| Compound | Space group | System | Functional | Remark | Result | observed |
|---|---|---|---|---|---|---|
| cubic yttrium(III) oxide | - | point defect Pdᵢ | DD-RSH-CAM | a lower state may be missing; less sure for a partly filled d or f shell; a charge may not be stable; the host's gap may be too wide; this method missed its lab check | ε(4+/3+) − Ev 1.71 eV; Ec − ε(4+/3+) 5.37 eV; ε(3+/2+) − Ev 1.76 eV; Ec − ε(3+/2+) 5.32 eV | - |
| 4H-carborundum | P6₃mc | V_C-V_C associate, on the quasi-cubic site of C and the quasi-cubic site of C, net spin 0 μB at charge 0 and 1 μB at charge -1 | DD-r2SCAN | - | ε(0/-) − Ev 2.48 eV; Ec − ε(0/-) 1.03 eV | - |
| monoclinic hafnium dioxide | P2₁/c | point defect Pdᵢ | G0W0@r2SCAN + r2SCAN relaxation energies | a lower state may be missing; less sure for a partly filled d or f shell; a charge may not be stable; the host's gap may be too narrow; not converged with the cell's size; not checked against measurements | ε(2+/+) − Ev 2.94 eV; ε(+/0) − Ev 3.21 eV | - |
| wurtzite gallium mononitride | P6₃mc | point defect Si_N, net spin 0 μB at charge +3 and 1 μB at charge +2 | DFT (r2SCAN) | it has rearranged away from the named sites; one charge is never the lowest (negative U); the same atoms are lower as another defect; this method missed its lab check | ε(3+/2+) − Ev 0.84 eV; Ec − ε(3+/2+) 1.53 eV | - |
| tetragonal ZrO₂ (zirconium oxide) | P4₂/nmc | point defect Rh_Zr | r2SCAN with HSE06 band edges | less sure for a partly filled d or f shell; the host's gap may be too narrow | ε(6+/4+) − Ev 1.04 eV; Ec − ε(6+/4+) 4.67 eV; ε(4+/3+) − Ev 1.13 eV; Ec − ε(4+/3+) 4.58 eV; ε(+/0) − Ev 1.71 eV; Ec − ε(+/0) 4.00 eV | - |
| beta-trisilicon tetranitride | - | point defect Br_N, on the 2c site with 3 Si neighbours at a mean 1.73 Å | DD-RSH-CAM | - | ε(2+/+) − Ev 3.17 eV; Ec − ε(2+/+) 3.71 eV; ε(+/0) − Ev 3.78 eV; Ec − ε(+/0) 3.10 eV | - |
| additional cobalt atom in the amorphous Si₂N₂O matrix | - | mean over cells' lowest sites | PBEsol on r2SCAN geometries | not checked against measurements; a learned potential made the glass; the guest binds to a flaw of the glass in some cells; this method may prefer other sites | ε(+/0) − Ev 1.16 eV; ε(0/-) − Ev 2.13 eV | - |
| free-standing 2H-WSe₂ monolayer with an Li interstitial inside the layer | - | - | r2SCAN+rVV10 | the same atoms are lower as another defect; such values missed their lab check | ε(0/-) − Ev 1.32 eV; Ec − ε(0/-) 0.39 eV; vacuum-referenced (0/-1) charge transition level -4.03 eV; ε(-/2-) − Ev 2.19 eV; Ec − ε(-/2-) -0.49 eV; vacuum-referenced (-1/-2) charge transition level -3.15 eV | - |
| extra Ir atom in amorphous fluorosilicate glass (SiOF) with 7% F | - | mean over cells' lowest sites | PBEsol on r2SCAN geometries | not checked against measurements; the glass is a bond-switching model | ε(0/-) − Ev 3.62 eV | - |
| zincite (zinc monoxide) | - | point defect Ptᵢ | hybrid DFT (HSE06) | a lower state may be missing; spin-orbit coupling matters here, and is left out; less sure for a partly filled d or f shell; the host's gap may be too narrow; this method missed its lab check | ε(4+/2+) − Ev 0.60 eV; Ec − ε(4+/2+) 1.95 eV | - |
| monoclinic GaAl₇N₈ | Cm | point defect Zr_Al, an ordered alloy, on the 4b site with 4 N neighbours at a mean 1.89 Å | DD-RSH-CAM | less sure for a partly filled d or f shell; a charge may not be stable; a lower state may be missing; this method missed its lab check | ε(-/2-) − Ev 5.87 eV; Ec − ε(-/2-) 0.12 eV | - |
| zincblende SiGe | - | point defect V_Ge, an ordered alloy, net spin 2 μB at charge -2 and 1 μB at charge -3 | hybrid DFT (HSE06) | the same atoms are lower as another defect; the spin is unsure; it has rearranged away from the named sites | ε(2-/3-) − Ev 0.45 eV; Ec − ε(2-/3-) 0.64 eV | - |
| AlSb | F-43m | C on Al's site | hybrid DFT (HSE06) | spin-orbit coupling matters here, and is left out; this method missed its lab check | ε(+/0) − Ev 0.73 eV; Ec − ε(+/0) 1.03 eV; ε(0/-) − Ev 1.10 eV; Ec − ε(0/-) 0.66 eV | - |
| monoclinic InGaZnO₄ (indium gallium zinc oxide) | P2/m | point defect P_O, with its cations ordered, on the O site with 2 Ga + 2 Zn neighbours at a mean 2.03 Å, net spin 0 μB at charge +1 and 1 μB at charge 0, in a metastable form at charge +1 | hybrid DFT (HSE06) | one charge is never the lowest (negative U) | ε(+/0) − Ev 2.24 eV; Ec − ε(+/0) 0.78 eV | - |
| germanium-I | - | C_Ge-V_Ge associate, net spin 2 μB at charge -2 and 1 μB at charge -3 | DFT (r2SCAN) | the spin is unsure; depends on the cell's size; one charge would lose its carrier to a band; this method missed its lab check | ε(2-/3-) − Ev 0.50 eV; Ec − ε(2-/3-) -0.06 eV | - |
| free-standing single layer of 1T-PtSe₂ with one Se atom missing | - | - | hybrid DFT (HSE06) | such values missed their lab check | ε(+/0) − Ev 0.33 eV; Ec − ε(+/0) 1.65 eV; vacuum-referenced (+1/0) charge transition level -5.81 eV; ε(0/-) − Ev 1.54 eV; Ec − ε(0/-) 0.44 eV; vacuum-referenced (0/-1) charge transition level -4.59 eV | - |
| anatase (titanium(IV) oxide) | - | point defect Coᵢ | r2SCAN with HSE06 band edges | a lower state may be missing; less sure for a partly filled d or f shell; an unsure finite-size correction; the host's gap is unsure | ε(5+/4+) − Ev 0.52 eV; Ec − ε(5+/4+) 3.11 eV | - |
| additional lead atom in the amorphous Al₂O₃ matrix | - | mean over cells' lowest sites | PBEsol on r2SCAN geometries | not checked against measurements; a learned potential made the glass; charge or spin leaves the guest in some cells; this method may prefer other sites | ε(2+/0) − Ev 2.52 eV | - |
| freestanding monolayer h-BN with Nb substituted at the B site | - | - | dielectric-dependent range-separated hybrid r2SCAN | such values missed their lab check | ε(2+/+) − Ev -0.28 eV; vacuum-referenced (+2/+1) charge transition level -8.13 eV; ε(+/0) − Ev 3.00 eV; vacuum-referenced (+1/0) charge transition level -4.85 eV; ε(0/-) − Ev 5.88 eV; vacuum-referenced (0/-1) charge transition level -1.97 eV | - |
| sinoite (disilicon dinitride oxide) | - | point defect Re_Si | DD-RSH-CAM | spin-orbit coupling matters here, and is left out; less sure for a partly filled d or f shell; a charge may not be stable; the host's gap may be too wide | ε(-/2-) − Ev 6.44 eV; Ec − ε(-/2-) 1.67 eV; ε(2-/3-) − Ev 6.68 eV; Ec − ε(2-/3-) 1.43 eV | - |
| diamond cubic elemental silicon | - | point defect Cu_Si, net spin 1 μB at charge 0 and 0 μB at charge -1 | DFT (r2SCAN) | the spin is unsure; this method missed its lab check | ε(0/-) − Ev 0.31 eV; Ec − ε(0/-) 0.46 eV | Si (Fd-3m): defect level above the valence band = 0.53 eV (for Cu, acceptor, atomic configuration uncertain, Hall effect or DLTS), defect level above the valence band = 0.53 eV (for Cu, acceptor) |
| monoclinic gallia | - | point defect Hg_Ga, on the Ga site with 6 O neighbours at a mean 2.00 Å, net spin 2 μB at charge +1 and 1 μB at charge 0 | hybrid DFT (HSE06) | - | ε(+/0) − Ev 1.13 eV; Ec − ε(+/0) 3.08 eV | - |
| B3 aluminum monophosphide | - | point defect B_P | DD-RSH-CAM | - | ε(0/-) − Ev 0.82 eV; Ec − ε(0/-) 1.67 eV; ε(-/2-) − Ev 1.47 eV; Ec − ε(-/2-) 1.01 eV | - |
| alpha-germanium(II) selenide | Pnma | point defect Hf_Ge | r2SCAN+rVV10 with HSE06 band edges | spin-orbit coupling matters here, and is left out; less sure for a partly filled d or f shell | ε(2+/+) − Ev 0.77 eV; Ec − ε(2+/+) 0.58 eV | - |
| ferroelectric lithium metaniobate | R3c | point defect Bᵢ | r2SCAN with HSE06 band edges | a lower state may be missing; a charge may not be stable; the host's gap is unsure | ε(+/-) − Ev 4.94 eV; Ec − ε(+/-) 0.09 eV | - |
| Sn-for-Ga substitution in a freestanding monolayer of GaS | - | - | r2SCAN+rVV10+SOC | such values missed their lab check | ε(+/0) − Ev 1.74 eV; Ec − ε(+/0) 1.06 eV; vacuum-referenced (+1/0) charge transition level -4.75 eV; ε(0/-) − Ev 2.38 eV; Ec − ε(0/-) 0.42 eV; vacuum-referenced (0/-1) charge transition level -4.11 eV | - |
| 2H-MoS2 | P63/mmc | As on S's site | hybrid DFT (HSE06) | may be too deep; not checked against measurements | ε(0/-) − Ev 0.10 eV; Ec − ε(0/-) 1.34 eV | - |